Calculated properties

| Crystal | Space group | System | Theory | Remark | Result |
|---|---|---|---|---|---|
| Hf6CN2 | P-31m | (11-20) surface, 5.6 Å film | r2SCAN | - | density of states within about 0.2 eV of the Fermi energy 1.028 states/eV per atom |
| Cr2ZnC | R-3m | - | N12 | - | density of states within about 0.2 eV of the Fermi energy 1.022 states/eV per atom; average vF 2.303 10⁵ m/s |
| Ta2NiS4 | P-3m1 | sheet, 1-layer-thick film | PBEsol+SOC | - | density of states within about 0.2 eV of the Fermi energy 0.566 states/eV per atom; maximum atom-resolved spin moment 0.352 μB; maximum absolute m_orb over all atomic sites 0.034 μB |
| Ir2CoPt | R3m | - | HISS | - | density of states within about 0.2 eV of the Fermi energy 0.366 states/eV per atom; spin polarization around the Fermi energy -1.60 %; maximum atom-resolved spin moment 2.332 μB |
| ScIBr | P21/m | sheet, thickness of 4 layers | mBEEF | doubtful: the cells may differ in a second way, such as a distortion that only some of them made, so their differences needn't come from the stated change | density of states within about 0.2 eV of the Fermi energy 0.690 states/eV per atom |
| EuCd2Sb2 | P-3m1 | (0001) slab, 22.3 Å thick | PBEsol | doubtful | density of states within about 0.2 eV of the Fermi energy 0.628 states/eV per atom |
| Ir4PtAl5 | P4/mmm | (110) slab, 6.2 Å thick | r2SCAN | - | density of states within about 0.2 eV of the Fermi energy 0.544 states/eV per atom |
| Rh3Al | I4/mmm | - | r2SCAN | - | density of states within about 0.2 eV of the Fermi energy 0.776 states/eV per atom; average vF 2.292 10⁵ m/s |
| Rh4InSn6 | I-42m | (001) slab, 14.5 Å thick | PBEsol | doubtful | density of states within about 0.2 eV of the Fermi energy 0.379 states/eV per atom |
| CoGe2 (cobalt digermanide) | I4/mcm | - | PBEsol | - | density of states within about 0.2 eV of the Fermi energy 0.423 states/eV per atom |
| Ti2CoCu | P4mm | (110) surface, 8.6 Å film | PBEsol | - | density of states within about 0.2 eV of the Fermi energy 1.186 states/eV per atom; maximum atom-resolved spin moment 0.000 μB; spin polarization around the Fermi energy -14.30 % |
| BaPt2Al2 | P4/nmm | (100) surface, 6.6 Å film | r²SCAN+SOC | doubtful | density of states within about 0.2 eV of the Fermi energy 0.382 states/eV per atom |
| CaPt2Ga2 | - | (100) film, ca. 8 Å thick, in the ordered crystal's own setting, outermost Ca sites occupied by Ba | PBEsol | - | density of states within about 0.2 eV of the Fermi energy 0.483 states/eV per atom |
| SrGe (strontium monogermanide) | - | (001) film, approximately 10 Å thick | PBEsol | doubtful | density of states within about 0.2 eV of the Fermi energy 0.423 states/eV per atom |
| NbIr8 | I4/mmm | (110) slab, 17.4 Å thick | r²SCAN+SOC | - | density of states within about 0.2 eV of the Fermi energy 0.935 states/eV per atom |
| IrNi3Se8 | P-3m1 | sheet, 3 layers | HSE06+D3(BJ) | - | density of states within about 0.2 eV of the Fermi energy 0.170 states/eV per atom |
| CaLa2Ag6 | P6/mmm | - | mBEEF | - | density of states within about 0.2 eV of the Fermi energy 0.694 states/eV per atom |
| LaIrPtSi2 | P4/nmm | - | HSE06 | - | density of states within about 0.2 eV of the Fermi energy 0.235 states/eV per atom |
| Ba3SnCl2 | Immm | (010) surface, 9.9 Å film | MS-B86bl | - | density of states within about 0.2 eV of the Fermi energy 0.240 states/eV per atom |
| Ca3ZrPd4 | P4/mmm | - | vdW-DF3-opt1 | - | density of states within about 0.2 eV of the Fermi energy 0.457 states/eV per atom |
| ZrTa2C | Cmmm | (100) slab, 4.8 Å thick | LDA | - | density of states within about 0.2 eV of the Fermi energy 1.181 states/eV per atom |
| HfZrTi2As2 | I4mm | - | HSE06 | - | density of states within about 0.2 eV of the Fermi energy 0.371 states/eV per atom |
| Ba6Mg2In | Fmmm | (100) surface, 12.1 Å film | HSEsol | - | density of states within about 0.2 eV of the Fermi energy 0.886 states/eV per atom |
| Hf3NbCN2 | Imm2 | - | vdW-DF-cx | - | density of states within about 0.2 eV of the Fermi energy 0.438 states/eV per atom |